Computed values

Calculations on Zn₈Ag₃Sc (P3m1) with r2SCAN meta-GGA yield a λ at the reflectance dip of 440 nm and a R_min at the reflectivity dip of 58 %.

With r2SCAN meta-GGA, we obtain for CuNiCa₂P₂ (P-6m2) a λ at the reflectance dip of 720 nm and a R_min at the reflectivity dip of 32 %.

Calculations on MgScY₂N (P4/mmm) with r2SCAN meta-GGA yield a λ at the reflectance dip of 720 nm and a R_min at the reflectivity dip of 41 %.

With r2SCAN+rVV10, we obtain for SrLa4Bi5 (Immm) a λ at the reflectance dip of 560 nm and a R_min at the reflectivity dip of 31 %.

Calculations on Pt₃Co₂Ti₄ (P-3m1) with r2SCAN meta-GGA yield a λ at the reflectance dip of 510 nm and a R_min at the reflectivity dip of 50 %.

Calculations on IrSc₆As₂ (P-62m) with r2SCAN meta-GGA yield a λ at the reflectance dip of 500 nm and a R_min at the reflectivity dip of 32 %.

With r2SCAN meta-GGA, we obtain for CuNiScY (F-43m) a λ at the reflectance dip of 650 nm and a R_min at the reflectivity dip of 41 %.

With r2SCAN meta-GGA, we obtain for Sn₆Mg₅ (Immm) a λ at the reflectance dip of 460 nm and a R_min at the reflectivity dip of 41 %.

Calculations on InCu₂Th (P6₃/mmc) with r2SCAN meta-GGA yield a λ at the reflectance dip of 520 nm and a R_min at the reflectivity dip of 50 %.

With r2SCAN meta-GGA, we obtain for InSr₄O₅ (I4) a λ at the reflectance dip of 730 nm and a R_min at the reflectivity dip of 9 %.

Calculations on BiLa₆Se₃S₂ (C2/m) with r2SCAN+rVV10 yield a λ at the reflectance dip of 630 nm and a R_min at the reflectivity dip of 17 %.

With r2SCAN+rVV10, we obtain for La₆AsSe₅ (C2/m) a λ at the reflectance dip of 600 nm and a R_min at the reflectivity dip of 13 %.

With r2SCAN+rVV10, we obtain for Pr4CuBr5 (C2/m) a λ at the reflectance dip of 670 nm and a R_min at the reflectivity dip of 15 %.

With r2SCAN meta-GGA, we obtain for Pd₄LaCaGe₂ (P-6m2) a λ at the reflectance dip of 410 nm and a R_min at the reflectivity dip of 33 %.

With r2SCAN+rVV10, we obtain for BaPdAs (P-6m2) a λ at the reflectance dip of 730 nm and a R_min at the reflectivity dip of 28 %.

With r2SCAN meta-GGA, we obtain for RhScGe (P-62m) a λ at the reflectance dip of 520 nm and a R_min at the reflectivity dip of 43 %.

Calculations on Zn₂PdNi (Fm-3m) with r2SCAN meta-GGA yield a λ at the reflectance dip of 610 nm and a R_min at the reflectivity dip of 48 %.

With r2SCAN meta-GGA, we obtain for Sn₄AgPd₃La₂ (P-4m2) a λ at the reflectance dip of 440 nm and a R_min at the reflectivity dip of 36 %.

With r2SCAN meta-GGA, we obtain for ZnCuSb (F-43m) a λ at the reflectance dip of 400 nm and a R_min at the reflectivity dip of 66 %.

With r2SCAN meta-GGA, we obtain for ZnTi₄C₃ (P6₃/mmc) a λ at the reflectance dip of 670 nm and a R_min at the reflectivity dip of 40 %.

Calculations on Mo₂La₂C₃ (C2/m) with r2SCAN meta-GGA yield a λ at the reflectance dip of 480 nm and a R_min at the reflectivity dip of 39 %.

Calculations on GaZnMg₂Sr (I4mm) with r2SCAN meta-GGA yield a λ at the reflectance dip of 410 nm and a R_min at the reflectivity dip of 49 %.

Calculations on Pd₂SbO₆ (P4₂/mnm) with r2SCAN meta-GGA yield a λ at the reflectance dip of 620 nm and a R_min at the reflectivity dip of 19 %.

With r2SCAN meta-GGA, we obtain for SrPdCuSb2 (P4/nmm) a λ at the reflectance dip of 500 nm and a R_min at the reflectivity dip of 29 %.

With r2SCAN meta-GGA, we obtain for LaScPd2 (R-3m) a λ at the reflectance dip of 480 nm and a R_min at the reflectivity dip of 40 %.

With r2SCAN meta-GGA, we obtain for Ba₂Ge₂Si (C2/m) a λ at the reflectance dip of 550 nm and a R_min at the reflectivity dip of 38 %.

Calculations on SrAgAl3 (Cmcm) with r2SCAN meta-GGA yield a λ at the reflectance dip of 440 nm and a R_min at the reflectivity dip of 50 %.

With r2SCAN meta-GGA, we obtain for Pt₅MnSc₄ (P4/mmm) a λ at the reflectance dip of 420 nm and a R_min at the reflectivity dip of 21 %.

With r2SCAN meta-GGA, we obtain for Zn₃AuPd₄La₂ (P-4m2) a λ at the reflectance dip of 550 nm and a R_min at the reflectivity dip of 47 %.

Calculations on Rb2Hg7 (P-3m1) with r2SCAN meta-GGA yield a λ at the reflectance dip of 650 nm and a R_min at the reflectivity dip of 26 %.

Calculations on Sr2AuGa3 (P-6m2) with r2SCAN meta-GGA yield a λ at the reflectance dip of 720 nm and a R_min at the reflectivity dip of 42 %.

Calculations on Au₃SbTe (R3m) with r2SCAN+rVV10 yield a λ at the reflectance dip of 480 nm and a R_min at the reflectivity dip of 42 %.